Calculated properties

amorphous oxide with a metal composition of In:Ga:Zn = 10:1:1, O atom (bonded to 4 In; to 3 In and 1 Ga without the defect; 3.39 Å from the defect) at an O vacancy with one H 2.5 Å away (charge -1; as H on metal; the missing O was bonded to 3 In and 1 Ga; the metals nearest to the vacant site are Ga at 1.6 Å, In at 2.1 Å, In at 2.2 Å, In at 2.4 Å and In at 3.6 Å) by DFT-r2SCAN (remark: such values missed their lab check; a learned potential made the glass; the structure isn't a minimum in HSE06; metals trap two of the electrons, and in HSE06 such forms are almost never as stable as charge +1) -> quadrupole coupling C_Q of ¹⁷O -1.92 MHz, field-gradient asymmetry η 0.40
amorphous oxide with a metal composition of In:Ga:Zn = 1:4:1, O atom (bonded to 2 Ga and 1 Zn at 1.86 to 2.08 Å), pristine structure from quench run 3 by r2SCAN with semicore states (remark: such values missed their lab check; a learned potential made the glass) -> quadrupole coupling C_Q of ¹⁷O 4.83 MHz
amorphous Ga2O3, O atom (bonded to 3 Ga; to 4 Ga without the defect; 3.60 Å from the defect) at an O vacancy (charge 0; the missing O was bonded to 4 Ga; nearest metals Ga at 2.0 Å, Ga at 2.1 Å, Ga at 2.3 Å, Ga at 2.3 Å and Ga at 3.1 Å) by DFT-r2SCAN (remark: such values missed their lab check; a learned potential made the glass) -> quadrupole coupling C_Q of ¹⁷O 5.00 MHz, field-gradient asymmetry η 0.80
low-density a-InGaZnO₄ (ρ = 5.53 g/cm³), O atom (bonded to 2 In and 1 Ga; 2.68 Å from the defect) at interstitial H (charge +1; as a hydroxyl; nearest metals In at 2.7 Å, In at 2.8 Å, In at 3.0 Å, Ga at 3.2 Å and Ga at 3.3 Å) by DFT-r2SCAN (remark: such values missed their lab check; a learned potential made the glass; includes a lasting rearrangement of the glass) -> quadrupole coupling C_Q of ¹⁷O 4.86 MHz, field-gradient asymmetry η 0.59
amorphous Ga-Zn oxide (Ga:Zn = 5:1), O atom (bonded to 3 Ga at 1.87 to 1.89 Å), defect-free, quenched sample 5 by r2SCAN with semicore states (remark: such values missed their lab check; a learned potential made the glass) -> quadrupole coupling C_Q of ¹⁷O 5.87 MHz
amorphous InGaO_x (In/Ga = 3/1), O atom (bonded to 4 In; 3.98 Å from the defect) at interstitial H (charge +1; as a hydroxyl; nearest metals In at 2.6 Å, Ga at 2.6 Å, Ga at 2.7 Å, In at 2.9 Å and In at 2.9 Å) by LAK on r2SCAN geometries (remark: such values missed their lab check; a learned potential made the glass) -> quadrupole coupling C_Q of ¹⁷O 3.06 MHz
amorphous oxide with a metal composition of In:Ga:Zn = 1:3:6, O atom (bonded to 1 In and 2 Zn; 2.84 Å from the defect) at an O vacancy holding one H (charge -1; as H on metal; the missing O was bonded to 4 Zn; nearest metals Zn at 1.6 Å, Zn at 1.8 Å, Zn at 1.8 Å, Zn at 2.3 Å and Zn at 3.1 Å) by LAK on r2SCAN geometries (remark: such values missed their lab check; a learned potential made the glass; metals trap two of the electrons, and in HSE06 such forms are almost never as stable as charge +1) -> quadrupole coupling C_Q of ¹⁷O 4.64 MHz
amorphous oxide with a metal composition of In:Ga:Zn = 3:2:1, O atom (bonded to 1 In, 1 Ga and 1 Zn; 3.22 Å from the defect) at interstitial H (charge -1; as a hydroxyl; nearest metals Ga at 2.4 Å, In at 2.7 Å, Ga at 2.8 Å, Ga at 3.0 Å and Ga at 3.0 Å) by HSE06 on r2SCAN geometries (remark: such values missed their lab check; a learned potential made the glass; metals trap two of the electrons, and in HSE06 such forms are almost never as stable as charge +1) -> quadrupole coupling C_Q of ¹⁷O 5.32 MHz
amorphous oxide with a metal composition of In:Ga:Zn = 2:3:1, O atom (bonded to 1 In, 2 Ga and 1 Zn; 3.65 Å from the defect) at interstitial H (charge -1; as H on metal; nearest metals In at 1.9 Å, In at 2.0 Å, Ga at 2.7 Å, In at 3.1 Å and Zn at 3.2 Å) by DFT-r2SCAN (remark: such values missed their lab check; a learned potential made the glass; usually not the lowest form at this charge; includes a lasting rearrangement of the glass) -> quadrupole coupling C_Q of ¹⁷O -2.92 MHz, field-gradient asymmetry η 0.89
amorphous oxide with a metal composition of In:Ga:Zn = 2:1:1, O atom (bonded to 1 In, 1 Ga and 1 Zn; to 1 In, 2 Ga and 1 Zn without the defect; 2.32 Å from the defect) at an O vacancy with one H 2.2 Å away (charge -1; as H on metal; the missing O was bonded to 1 In and 2 Ga; the metals nearest to the vacant site are Ga at 1.0 Å, Ga at 1.8 Å, In at 2.7 Å, In at 3.0 Å and Zn at 3.4 Å) by LAK on r2SCAN geometries (remark: such values missed their lab check; a learned potential made the glass; metals trap two of the electrons, and in HSE06 such forms are almost never as stable as charge +1) -> quadrupole coupling C_Q of ¹⁷O 3.20 MHz
amorphous oxide with a metal composition of In:Ga:Zn = 3:1:1, O atom (bonded to 3 In and 1 Zn; 3.47 Å from the defect) at interstitial H (charge +1; as a hydroxyl; nearest metals Ga at 2.4 Å, Zn at 2.4 Å, Zn at 2.7 Å, In at 3.0 Å and In at 3.2 Å) by DFT-r2SCAN (remark: such values missed their lab check; a learned potential made the glass) -> quadrupole coupling C_Q of ¹⁷O -2.22 MHz, field-gradient asymmetry η 0.24
amorphous InGaO_x (In/Ga = 1/2), O atom (bonded to 2 In and 1 Ga; 3.13 Å from the defect) at an O vacancy (charge +2; the missing O was bonded to 1 In and 2 Ga; nearest metals Ga at 1.8 Å, In at 2.1 Å, Ga at 2.6 Å, Ga at 3.2 Å and In at 3.3 Å) by LAK on r2SCAN geometries (remark: such values missed their lab check; a learned potential made the glass; includes a lasting rearrangement of the glass) -> quadrupole coupling C_Q of ¹⁷O 4.93 MHz
amorphous GaZnO_x (Ga/Zn = 1/1), O atom (bonded to 2 Ga and 1 Zn; 3.58 Å from the defect) at an O vacancy (charge +2; the missing O was bonded to 2 Ga and 1 Zn; nearest metals Ga at 1.6 Å, Ga at 2.0 Å, Zn at 2.0 Å, Zn at 3.0 Å and Zn at 3.4 Å) by DFT-r2SCAN (remark: such values missed their lab check; a learned potential made the glass; includes a lasting rearrangement of the glass) -> quadrupole coupling C_Q of ¹⁷O 5.52 MHz, field-gradient asymmetry η 0.13
amorphous GaZnO_x (Ga/Zn = 1/2), O atom (bonded to 4 Zn; 3.19 Å from the defect) at an O vacancy (charge 0; the missing O was bonded to 1 Ga and 2 Zn; nearest metals Ga at 1.5 Å, Zn at 1.5 Å, Zn at 1.9 Å, Ga at 3.0 Å and Zn at 3.3 Å) by DFT-r2SCAN (remark: such values missed their lab check; a learned potential made the glass) -> quadrupole coupling C_Q of ¹⁷O 0.47 MHz, field-gradient asymmetry η 0.29
amorphous Ga-Zn oxide (Ga:Zn = 2:1), O atom (bonded to 2 Ga and 1 Zn; 3.10 Å from the defect) at an O vacancy holding two H (charge +2; as one H on metal and a hydroxyl; the missing O was bonded to 2 Ga and 2 Zn; nearest metals Ga at 1.9 Å, Zn at 1.9 Å, Ga at 2.4 Å, Zn at 2.5 Å and Zn at 3.3 Å) by DFT-r2SCAN (remark: such values missed their lab check; a learned potential made the glass) -> quadrupole coupling C_Q of ¹⁷O 5.26 MHz, field-gradient asymmetry η 0.63
amorphous InZnO_x (In/Zn = 1/3), O atom (bonded to 1 In and 3 Zn at 1.97 to 2.22 Å), pristine structure from quench run 6 by r2SCAN with semicore states (remark: such values missed their lab check; a learned potential made the glass) -> quadrupole coupling C_Q of ¹⁷O -2.82 MHz
amorphous InGaO_x (In/Ga = 2/1), O atom (bonded to 2 In and 1 Ga; 3.38 Å from the defect) at interstitial H (charge +1; as a hydroxyl; nearest metals Ga at 2.4 Å, In at 2.6 Å, Ga at 2.8 Å, Ga at 2.9 Å and In at 3.0 Å) by LAK on r2SCAN geometries (remark: such values missed their lab check; a learned potential made the glass) -> quadrupole coupling C_Q of ¹⁷O 4.13 MHz
amorphous InGaO_x (In/Ga = 1/5), O atom (bonded to 3 Ga; 3.93 Å from the defect) at interstitial H (charge -1; as a hydroxyl; nearest metals Ga at 2.3 Å, Ga at 2.5 Å, Ga at 2.6 Å, Ga at 2.7 Å and Ga at 2.7 Å) by HSE06 on r2SCAN geometries (remark: such values missed their lab check; a learned potential made the glass; metals trap two of the electrons, and in HSE06 such forms are almost never as stable as charge +1; includes a lasting rearrangement of the glass) -> quadrupole coupling C_Q of ¹⁷O 5.70 MHz
amorphous InGaO_x (In/Ga = 1/1), O atom (bonded to 1 In and 2 Ga at 1.83 to 2.24 Å) (the higher in coupling of 2 such), pristine structure from quench run 7 by r2SCAN with semicore states (remark: such values missed their lab check; a learned potential made the glass) -> quadrupole coupling C_Q of ¹⁷O 5.38 MHz
amorphous GaZnO_x (Ga/Zn = 1/5), O atom (bonded to 4 Zn; 3.15 Å from the defect) at an O vacancy holding one H (charge -1; as H on metal; the missing O was bonded to 5 Zn; nearest metals Zn at 2.0 Å, Zn at 2.0 Å, Zn at 2.2 Å, Zn at 2.4 Å and Zn at 2.5 Å) by LAK on r2SCAN geometries (remark: such values missed their lab check; a learned potential made the glass; it may ionize in a larger cell; metals trap two of the electrons, and in HSE06 such forms are almost never as stable as charge +1) -> quadrupole coupling C_Q of ¹⁷O -3.26 MHz
amorphous oxide with a metal composition of In:Ga:Zn = 5:1:3, O atom (bonded to 2 In, 1 Ga and 1 Zn; to 1 In, 1 Ga and 1 Zn without the defect; 2.15 Å from the defect) at interstitial H (charge -1; as a hydroxyl; nearest metals Zn at 2.6 Å, Zn at 2.6 Å, In at 2.6 Å, In at 2.6 Å and Ga at 2.7 Å) by LAK on r2SCAN geometries (remark: such values missed their lab check; a learned potential made the glass; metals trap two of the electrons, and in HSE06 such forms are almost never as stable as charge +1; includes a lasting rearrangement of the glass; the sign means little, as η is near 1) -> quadrupole coupling C_Q of ¹⁷O -2.80 MHz
amorphous InZnO_x (In/Zn = 2/1), O atom (bonded to 2 In and 2 Zn; 3.31 Å from the defect) at interstitial H (charge -1; as a hydroxyl; nearest metals Zn at 2.4 Å, In at 2.5 Å, Zn at 2.6 Å, In at 2.8 Å and In at 3.1 Å) by HSE06 on r2SCAN geometries (remark: such values missed their lab check; a learned potential made the glass; metals trap two of the electrons, and in HSE06 such forms are almost never as stable as charge +1; includes a lasting rearrangement of the glass) -> quadrupole coupling C_Q of ¹⁷O 2.47 MHz
amorphous oxide with a metal composition of In:Ga:Zn = 5:1:6, O atom (bonded to 2 In and 2 Zn; 3.45 Å from the defect) at interstitial H (charge +1; as a hydroxyl; nearest metals Zn at 2.4 Å, Zn at 2.4 Å, In at 2.6 Å, Ga at 2.7 Å and In at 2.9 Å) by HSE06 on r2SCAN geometries (remark: such values missed their lab check; a learned potential made the glass) -> quadrupole coupling C_Q of ¹⁷O 3.05 MHz
amorphous InZnO_x (In/Zn = 1/5), O atom (bonded to 2 In and 2 Zn; 2.83 Å from the defect) at interstitial H (charge -1; as H on metal; nearest metals Zn at 1.7 Å, In at 1.9 Å, Zn at 2.7 Å, Zn at 2.8 Å and Zn at 3.0 Å) by HSE06 on r2SCAN geometries (remark: such values missed their lab check; a learned potential made the glass; usually not the lowest form at this charge; includes a lasting rearrangement of the glass) -> quadrupole coupling C_Q of ¹⁷O 2.11 MHz